r2SCAN+rVV10 shifted to the HSE06 gap run on Cs₃KCdCl₆ (R3̄c) finished: onset of direct absorption at 1 per μm = 5.79 eV, calculated onset above band gap = 0.19 eV, onset of direct absorption at 10 per μm = 6.25 eV, direct absorption at 589 nm = 0.00 per μm, efficiency of an ideal solar cell 0.5 μm thick by direct absorption = 0.0 %
r2SCAN+rVV10 shifted to the HSE06 gap run on C₈H₈ClNO₆ (P1̄) finished: onset of direct absorption at 1 per μm = 4.01 eV, calculated onset above band gap = 0.46 eV, onset of direct absorption at 10 per μm = 4.04 eV, direct absorption at 589 nm = 0.00 per μm, efficiency of an ideal solar cell 0.5 μm thick by direct absorption = 0.0 %
r2SCAN+rVV10 shifted to the HSE06 gap run on Ca(OH)Br (C2/m) finished: onset of direct absorption at 1 per μm = 6.02 eV, calculated onset above band gap = 0.06 eV, onset of direct absorption at 10 per μm = 6.80 eV, direct absorption at 589 nm = 0.00 per μm, efficiency of an ideal solar cell 0.5 μm thick by direct absorption = 0.0 %
r2SCAN shifted to the HSE06 gap run on Y₆O₅F₈ (C222) finished: onset of direct absorption at 1 per μm = 7.08 eV, calculated onset above band gap = 0.39 eV, onset of direct absorption at 10 per μm = 7.51 eV, direct absorption at 589 nm = 0.00 per μm, efficiency of an ideal solar cell 0.5 μm thick by direct absorption = 0.0 %
r2SCAN+rVV10 shifted to the HSE06 gap run on Rb₆AgCl₅ (C2/m) finished: onset of direct absorption at 1 per μm = 3.36 eV, calculated onset above band gap = 0.05 eV, onset of direct absorption at 10 per μm = 3.44 eV, direct absorption at 589 nm = 0.00 per μm, efficiency of an ideal solar cell 0.5 μm thick by direct absorption = 1.9 %
r2SCAN shifted to the HSE06 gap run on K₂AgAl₃F₁₂ (R3̄m) finished: onset of direct absorption at 1 per μm = 8.19 eV, calculated onset above band gap = 2.49 eV, onset of direct absorption at 10 per μm = 9.07 eV, direct absorption at 589 nm = 0.00 per μm, efficiency of an ideal solar cell 0.5 μm thick by direct absorption = 0.0 %
r2SCAN shifted to the HSE06 gap run on CmSb₃O₉ (Cmcm) finished: onset of direct absorption at 1 per μm = 4.21 eV, calculated onset above band gap = 0.86 eV, onset of direct absorption at 10 per μm = 5.03 eV, direct absorption at 589 nm = 0.00 per μm, efficiency of an ideal solar cell 0.5 μm thick by direct absorption = 0.2 %
r2SCAN+rVV10 shifted to the HSE06 gap run on KUH₂Cl₈ (P1̄) finished: onset of direct absorption at 1 per μm = 4.88 eV, calculated onset above band gap = 1.14 eV, onset of direct absorption at 10 per μm = 5.12 eV, direct absorption at 589 nm = 0.00 per μm, efficiency of an ideal solar cell 0.5 μm thick by direct absorption = 0.0 %
r2SCAN shifted to the HSE06 gap run on SrYPuO₆ (P3̄1c) finished: onset of direct absorption at 1 per μm = 3.35 eV, calculated onset above band gap = 0.11 eV, onset of direct absorption at 10 per μm = 3.67 eV, direct absorption at 589 nm = 0.00 per μm, efficiency of an ideal solar cell 0.5 μm thick by direct absorption = 1.9 %
r2SCAN+rVV10 shifted to the HSE06 gap run on C₈H₅F₆NO₄S₂ (Fdd2) finished: onset of direct absorption at 1 per μm = 5.37 eV, calculated onset above band gap = 0.00 eV, onset of direct absorption at 10 per μm = 5.37 eV, direct absorption at 589 nm = 0.00 per μm, efficiency of an ideal solar cell 0.5 μm thick by direct absorption = 0.0 %
r2SCAN shifted to the HSE06 gap run on NaLiGa2Si4O12 (C2) finished: onset of direct absorption at 1 per μm = 6.70 eV, calculated onset above band gap = 0.23 eV, onset of direct absorption at 10 per μm = 7.80 eV, direct absorption at 589 nm = 0.00 per μm, efficiency of an ideal solar cell 0.5 μm thick by direct absorption = 0.0 %
r2SCAN shifted to the HSE06 gap run on Ta₃O₇F (Cmmm) finished: onset of direct absorption at 1 per μm = 4.21 eV, calculated onset above band gap = 0.71 eV, onset of direct absorption at 10 per μm = 4.57 eV, direct absorption at 589 nm = 0.00 per μm, efficiency of an ideal solar cell 0.5 μm thick by direct absorption = 0.1 %
r2SCAN shifted to the HSE06 gap run on InGaF4 (C2/c) finished: onset of direct absorption at 1 per μm = 3.65 eV, calculated onset above band gap = 0.78 eV, onset of direct absorption at 10 per μm = 3.89 eV, direct absorption at 589 nm = 0.00 per μm, efficiency of an ideal solar cell 0.5 μm thick by direct absorption = 1.4 %
r2SCAN shifted to the HSE06 gap run on Na₄Sn₃S₈ (C2/c) finished: onset of direct absorption at 1 per μm = 2.92 eV, calculated onset above band gap = 0.23 eV, onset of direct absorption at 10 per μm = 3.33 eV, direct absorption at 589 nm = 0.00 per μm, efficiency of an ideal solar cell 0.5 μm thick by direct absorption = 5.3 %
r2SCAN+rVV10 shifted to the HSE06 gap run on C7H8O4 (P21/c) finished: onset of direct absorption at 1 per μm = 6.37 eV, calculated onset above band gap = 0.09 eV, onset of direct absorption at 10 per μm = 7.19 eV, direct absorption at 589 nm = 0.00 per μm, efficiency of an ideal solar cell 0.5 μm thick by direct absorption = 0.0 %
r2SCAN shifted to the HSE06 gap run on Sr5CaO6 (C2/m) finished: onset of direct absorption at 1 per μm = 4.96 eV, calculated onset above band gap = 0.12 eV, onset of direct absorption at 10 per μm = 5.29 eV, direct absorption at 589 nm = 0.00 per μm, efficiency of an ideal solar cell 0.5 μm thick by direct absorption = 0.0 %
r2SCAN shifted to the HSE06 gap + spin-orbit coupling run on FrPb(CO₃)F (P6̄m2) finished: onset of direct absorption at 1 per μm = 4.33 eV, calculated onset above band gap = 0.28 eV, onset of direct absorption at 10 per μm = 4.61 eV, direct absorption at 589 nm = 0.00 per μm, efficiency of an ideal solar cell 0.5 μm thick by direct absorption = 0.0 %
r2SCAN+rVV10 shifted to the HSE06 gap run on C13H12O5 (P21) finished: onset of direct absorption at 1 per μm = 4.47 eV, calculated onset above band gap = 0.18 eV, onset of direct absorption at 10 per μm = 5.36 eV, direct absorption at 589 nm = 0.00 per μm, efficiency of an ideal solar cell 0.5 μm thick by direct absorption = 0.0 %
r2SCAN+rVV10 shifted to the HSE06 gap run on C₆H₁₈F₄O₂P₂Si (P2₁/c) finished: onset of direct absorption at 1 per μm = 8.52 eV, calculated onset above band gap = 0.37 eV, onset of direct absorption at 10 per μm = 8.94 eV, direct absorption at 589 nm = 0.00 per μm, efficiency of an ideal solar cell 0.5 μm thick by direct absorption = 0.0 %
r2SCAN+rVV10 shifted to the HSE06 gap run on C₁₇H₁₈O₄ (Cc) finished: onset of direct absorption at 1 per μm = 3.38 eV, calculated onset above band gap = 0.00 eV, onset of direct absorption at 10 per μm = 3.46 eV, direct absorption at 589 nm = 0.00 per μm, efficiency of an ideal solar cell 0.5 μm thick by direct absorption = 1.8 %
r2SCAN+rVV10 shifted to the HSE06 gap run on C₁₃H₁₄FeO₅ (P1̄) finished: onset of direct absorption at 1 per μm = 5.11 eV, calculated onset above band gap = 0.04 eV, onset of direct absorption at 10 per μm = 5.23 eV, direct absorption at 589 nm = 0.00 per μm, efficiency of an ideal solar cell 0.5 μm thick by direct absorption = 0.0 %
r2SCAN+rVV10 shifted to the HSE06 gap run on BSeF (R3m) finished: onset of direct absorption at 1 per μm = 5.10 eV, calculated onset above band gap = 1.04 eV, onset of direct absorption at 10 per μm = 5.13 eV, direct absorption at 589 nm = 0.00 per μm, efficiency of an ideal solar cell 0.5 μm thick by direct absorption = 0.0 %
r2SCAN+rVV10 shifted to the HSE06 gap run on ordered Cs₀.₅K₀.₅TlI₂ (P2/m) finished: onset of direct absorption at 1 per μm = 4.03 eV, calculated onset above band gap = 0.42 eV, onset of direct absorption at 10 per μm = 4.52 eV, direct absorption at 589 nm = 0.00 per μm, efficiency of an ideal solar cell 0.5 μm thick by direct absorption = 0.2 %
r2SCAN+rVV10 shifted to the HSE06 gap run on Cs2ZrBr4Cl2 (C2/m) finished: onset of direct absorption at 1 per μm = 4.16 eV, calculated onset above band gap = 0.19 eV, onset of direct absorption at 10 per μm = 4.22 eV, direct absorption at 589 nm = 0.00 per μm, efficiency of an ideal solar cell 0.5 μm thick by direct absorption = 0.0 %